Calculated properties

[DD-PBE0 on HSE06 geometries] α-GaN, Fe–P defect pair (Fe(Ga)–P(N)), charge +1, spin 2, about C3v symmetry, nucleus: Ga with 4 N at 1.92 to 1.98 Å, 2.91 Å from the atom with the most spin, mean of 3 alike (remark: may be spin-contaminated; the isotropic part lacks core polarization): isotropic ⁶⁹Ga hyperfine coupling a = 7.06 MHz, axial ⁶⁹Ga hyperfine coupling b (A∥ = a + 2b) = 0.87 MHz
[DD-PBE0 on HSE06 geometries] beta-Ga2O3 (space group C2/m), Al on Ga's site next to Zn on Ga's site, charge 0, spin 1/2, on the Ga site with 4 O at a mean 1.84 Å and the Ga site with 6 O at a mean 2.00 Å, about C1 symmetry, nucleus: Ga with 4 O at 1.81 to 1.91 Å, 1.91 Å from the atom with the most spin (remark: the isotropic part lacks core polarization): isotropic ⁶⁹Ga hyperfine coupling a = -65.2 MHz, axial ⁶⁹Ga hyperfine coupling b (A∥ = a + 2b) = -1.16 MHz